| compound | space group | system | functional | remark | ω_max(Γ) [cm-1] |
|---|---|---|---|---|---|
| Heusler TiCo2Al | - | +3.6% biaxial strain in the (001) plane, other dimensions held | r2SCAN | without LO-TO splitting | 332 |
| ordered Cs0.5K0.5AgO2 | No. 5 | -3% biaxial strain in the (001) plane | r²SCAN+D3(BJ) | without LO-TO splitting | 600 |